Simulation summary

When F migration by the interstitial mechanism in NbN (P-6m2) (in the fastest direction, along [001], under 1 bar of F2, as if the solution stayed dilute and no compound formed) is calculated with r2SCAN+rVV10 + harmonic transition-state theory on rescaled r2SCAN geometries and vibrations (remark: not checked against measurements), the log10 permeability in atoms/(m·s) at 100 °C is -29.0, the log10 permeability in atoms/(m·s) at 400 °C is -8.1 and the log10 permeability in atoms/(m·s) at 800 °C is 1.6.
When migration of the phosphorus interstitial in MoSi$_{2}$ (molybdenum silicide) (No. 139) (on the way P takes a site of Si and pushes that atom out, in the fastest direction, along [001], under 1 bar of P2, as if the solution stayed dilute and no compound formed) is calculated with r2SCAN + harmonic transition-state theory (remark: not checked against measurements), the log10 permeability in atoms/(m·s) at 100 °C is -63.7, the log10 permeability in atoms/(m·s) at 400 °C is -27.2 and the log10 permeability in atoms/(m·s) at 800 °C is -10.1.
We ran r2SCAN+rVV10 + harmonic transition-state theory on rescaled r2SCAN geometries and vibrations on migration of the hydrogen interstitial in Ti$_{5}$Si$_{3}$ (titanium silicide) (No. 193) (no tunneling, in the fastest direction, along [001], under 1 bar of H2, as if the solution stayed dilute and no compound formed) (remark: not checked against measurements; beyond the dilute limit, so only a formal value) and found that its log10 permeability in atoms/(m·s) at 100 °C is 21.7, its log10 permeability in atoms/(m·s) at 400 °C is 20.2 and its log10 permeability in atoms/(m·s) at 800 °C is 19.6.